Formula	System	Method	Remark	S-Zn ICOHP (avg.), added S attached to 4 Zn [eV]	Average S–Zn ICOBI of added S atoms coordinated to 4 Zn
initially bare wurtzite ZnO(10-10), after replacing 6.0 O per nm² by S	1.34 nm² cell	r²SCAN+rVV10	from a provisional projection	-1.90	0.31